Computed values

At the r²SCAN on r²SCAN+rVV10 geometries level, intact adsorbed GeH4 on pristine (0001) facet of β-phase Si3N4 (adsorbed at an areal density of 0.67/nm²) (remark: the surface is metastable, as it has a lower form; at best metastable, as a reacted form is lower) shows an adsorption-induced vacuum level shift ΔE_vac (relative to the surface without adsorbate) of -0.51 eV.

At the r²SCAN on r²SCAN+rVV10 geometries level, intact adsorbed HCOOH on aminated (001)-oriented monoclinic HfO2 with surface densities of 3.8 nm⁻² for bridging NH2 and 3.8 nm⁻² for bridging OH (adsorbed at an areal density of 0.95/nm²) (remark: the surface is metastable, as it has a lower form; at best metastable, as a reacted form is lower) shows an adsorption-induced vacuum level shift ΔE_vac (relative to the surface without adsorbate) of -0.30 eV.

At the r²SCAN on r²SCAN+rVV10 geometries level, reacted SiF2 (turned into ClF2Si (with Cl from the slab, on Si)) on chlorine-passivated Si(100)-2×1 surface with a single Cl on every dimer atom (adsorbed at an areal density of 0.85/nm²) (remark: other products may be lower) shows an adsorption-induced vacuum level shift ΔE_vac (relative to the surface without adsorbate) of -0.02 eV.